DFT results

MACE-MPA-0 (machine-learned potential) gives selenium-site arsenic (AsSe) (site 2 of 4) in ordered Hf₀.₇₅Zr₀.₂₅Se₂ (P2/m, #10) (substitution level 1/16) (remark: doubtful: it includes the strain energy of another functional's geometry) a substitution energy of 1.92 eV. PBE+D3 predicts that oxygen-site fluorine (FO) in cubic silver oxide (substitution level 1/8) (remark: doubtful: it includes the strain energy of another functional's geometry) has a substitution energy of -0.44 eV.